compound; symmetry; case; functional; remark; D(E) averaged from about 0.2 eV below to about 0.2 eV above EF [states/eV per atom]
Ir3Sn4; -; (10-11) film, ≈7 Å thick, Sn → Ge substitution at the outermost Sn sites; DFT (PBEsol); doubtful; 0.458
LaPdGa4; Cmcm, No. 63; (110) surface plane, 12.5-Å-thick slab; DFT (PBEsol); doubtful; 0.390